Crystal  Case  Method  Remark  Oxygen 1s ionisation energy referred to the adsorbate-free surface's vacuum level after calibration against a single measured line [eV]  Binding energy offset of the oxygen 1s photoemission peak from the substrate's own peak [eV]  O 1s core-level shift excluding final-state screening, relative to the same line of the substrate [eV]  Core-hole screening contribution to the O 1s BE shift relative to the substrate signal [eV]
α-cristobalite-type SiO2(101) with 4.9 CH3/nm² attached to surface silicon atoms  O atom (bonded to C and Si of the surface) of reacted atomic O (turned into CH3O (with CH3 from the slab, on Si)), θ = 0.61 nm⁻²  r²SCAN ΔSCF on r²SCAN+rVV10 geometries  its lab check passed, but had no case like this; other products may be lower  537.30  0.47  0.25  0.22